Simulation summary

DFT-HSE06 run on RhIn2 (Cmc21), uniaxially strained by +1.5% along [001] finished: lowest q = 0 optical phonon frequency ν_opt (minus sign if imaginary) = 32.85 cm^-1
WC run on PdIn2 (Fm-3m) finished: D(E) averaged from about 0.2 eV below to about 0.2 eV above EF = 0.388 states/eV per atom, mean Fermi speed = 11.43 10⁵ m/s
MACE-MPA-0 (machine-learned potential) run on tin triphosphide (Pmm2) (remark: doubtful: it relaxed to a cell whose proportions differ from the given one's by over 8%) finished: lowest q = 0 optical phonon frequency ν_opt (minus sign if imaginary) = -301.3 cm^-1
r2SCAN+D3(BJ)-ATM run on YGaO3 (R32) finished: static dielectric constant ε0 = 17.8
WC run on Pb2Zn2S3Se (P3m1) finished: formation energy per atom = -0.48 eV/atom
DFT-HSE06 run on KCl3 (R-3m) finished: formation energy per atom = -1.02 eV/atom
PET-OMat-S (machine-learned potential) run on HfZrSiP (R3m) finished: lowest q = 0 optical phonon frequency ν_opt (minus sign if imaginary) = 140.6 cm^-1
PBE0-1/3 run on HgZn4STe4 (I-4) finished: C33 = 73.90 GPa, C44 = 32.88 GPa, Poisson's ratio (Hill) = 0.297, longitudinal wave speed cL in a polycrystal = 3.767 km s⁻¹, polycrystalline shear wave velocity = 2.023 km s⁻¹, θD from the mean sound velocity = 222.1 K
DFT-r2SCAN run on Cu2InAlS4 (I-42m), uniaxially strained by -1.5% along [001] finished: calculated bandgap = 0.87 eV
PET-OMat-S (machine-learned potential) run on Mo6GeSi2 (P-62m) finished: shear modulus (VRH average) = 64.61 GPa, Young's modulus (Voigt–Reuss–Hill average) = 177.0 GPa, C11 = 298.9 GPa, C12 = 217.6 GPa, C13 = 178.7 GPa, C33 = 295.6 GPa
DFT-HSE06 run on MgCd4SSe4 (R3m) finished: electron band mass = 0.14 mₑ
revTPSS run on MgCu2GeTe2Se2 (Fmm2) (remark: doubtful: it includes the strain energy of another functional's geometry) finished: formation energy per atom = -0.31 eV/atom
DFT-r2SCAN run on ScLaSi2 (Amm2) finished: total EPC strength λ = 0.384, electron mean free path at room temperature = 4.028 nm
TASK run on CdZn2Te3 (Cm) finished: calculated bandgap = 2.37 eV
EAM (force field) run on D019 WCo3, biaxial ε∥ = -3%, (0001) plane finished: lowest q = 0 optical phonon frequency ν_opt (minus sign if imaginary) = -90.90 cm^-1
rVV10 run on InSb3STe3Se2 (Cm) finished: maximum phonon frequency at Γ (simulation cell) = 192.3 cm^-1, alloy formation enthalpy from the Cm parent compounds InSb3STe5 and InSb3SSe5 = -9.463 meV atom⁻¹
DFT-PBEsol run on SrNi2Al9 (P6/mmm) finished: D(E) averaged from about 0.4 eV below to about 0.4 eV above EF = 0.349 states/eV per atom
DFT-PBEsol run on Sc3InAl2N6 (P3m1) finished: static dielectric constant ε0 = 40.0
DFT-r2SCAN run on Ir3Sn2Pb (R32) finished: D(E) averaged from about 0.4 eV below to about 0.4 eV above EF = 0.434 states/eV per atom
HSEsol run on beta-vanadium(V) oxide (P21/m), uniaxially strained by +2.4% along [100] finished: calculated bandgap = 2.88 eV; vs measured: unstrained V2O5 (Pmmn): band gap = 2.2 eV
B1WC run on PbCd2ZnSe4 (Pm) finished: calculated min. direct gap = 2.039 eV
DFT-HSE06 run on HfMoS2Te2 (P-3m1) (remark: doubtful: it includes the strain energy of another functional's geometry) finished: formation energy per atom = -0.66 eV/atom
vdW-DF3-opt1 run on BaAl2Se2Te2 (Cccm) finished: calculated bandgap = 1.95 eV
DFT-PBEsol run on Sr2IrGa (R3m) finished: formation energy per atom = -0.42 eV/atom
DFT-r2SCAN run on CaI2 (P-62m) finished: lowest q = 0 optical phonon frequency ν_opt (minus sign if imaginary) = -57.24 cm^-1, mean electronic dielectric constant ε∞ = 4.620, n∞ (orientational average) = 2.150, birefringence Δn (ne − no) = -0.014; vs measured: CaI2 (P-3m1): refractive index = 1.8 (at 410 nm)
DFT-r2SCAN run on Mg2Y3Li (P4/mmm) finished: lowest q = 0 optical phonon frequency ν_opt (minus sign if imaginary) = 76.29 cm^-1
GAM run on Mn3Co (Pm-3m) (remark: doubtful) finished: lowest q = 0 optical phonon frequency ν_opt (minus sign if imaginary) = 190.7 cm^-1
optB86b-vdW run on Pb2GeSiSe8 (C2/m) finished: D(E) averaged from about 0.4 eV below to about 0.4 eV above EF = 0.323 states/eV per atom
HISS run on diniobium nitride (R-3m) finished: calculated bandgap = 0.00 eV; vs measured: Nb2N (phase not stated): band gap = 0 eV (a metal, no gap)
DFT-HSE06 run on Zn2Cd3SSe4 (Imm2), (001) biaxial strain, ε∥ = +1.5%, ε⊥ = 0 finished: lowest q = 0 optical phonon frequency ν_opt (minus sign if imaginary) = 41.91 cm^-1
r2SCAN+SOC run on Zr4C2AsSe (P-6m2) finished: formation energy per atom = -1.30 eV/atom
DFT-r2SCAN run on Ca4CdAs (P4/mmm) finished: phonon resistivity ρph perpendicular to c at room temperature = 23.00 uOhm cm, phonon-limited resistivity along the c axis at room temperature = 99.69 uOhm cm, total EPC strength λ = 0.185, electron mean free path at room temperature = 11.24 nm